First-principles data

Formula, Space group, Case, Method, Density of states N(E) averaged over approximately EF ± 0.4 eV [states/eV per atom]
tetragonal CuNb2Ti, P4mm, "Mo incorporated on the Ti sublattice (MoTi), sublattice concentration 1/8", r2SCAN, 0.961